DFT results

formula	symmetry	case	method	computed energy gap [eV]
Fe2BaPAs	I4mm	+1.5% strain along the [100] axis, no transverse cell relaxation	DFT-PBEsol	0.00
Nb3MoC2N2	P3m1	-	DFT-r2SCAN	0.00
ScGe2InSeS4	Cm	-	DFT-r2SCAN	0.48
Al2GaInN4	Cm	-	vdW-DF-C09	1.79